Calculated properties

compound; space group; case; theory; remark; surface energy referenced to the bulk and molecular H2 [J/m^2]
silicon-XII; -; (11-20) face, 11.7 Å slab, dangling bonds saturated with H; DFT-LDA; doubtful: it includes the strain energy of another functional's geometry; -0.026
diamond (carbon); -; (111) face, 16.5 Å slab, dangling bonds saturated with H; PET-OMat-S (machine-learned potential); -; -1.003
2H-silicon carbide; No. 186; (10-10) face, 16.0 Å slab, dangling bonds saturated with H; DFT (PBE); doubtful: it includes the strain energy of another functional's geometry; -0.071
SiSn; No. 187; (0001) face, 14.1 Å slab, dangling bonds saturated with H; PET-OMAD-S (machine-learned potential); -; 0.423